Q: What does LDA give for Cu2GaBSe4 (No. 82)?
A: The directionally averaged hole effective mass (harmonic mean) is 0.350 mₑ, the VRH shear modulus G is 41.35 GPa, the aggregate Young's modulus Y (VRH) is 107.9 GPa, the elastic modulus C11 is 128.6 GPa and the elastic modulus C12 is 72.69 GPa.

Task: estimate the PBE result for Cs2LiGaCl6 (No. 166).
Answer: directionally averaged hole effective mass (harmonic mean) 1.899 mₑ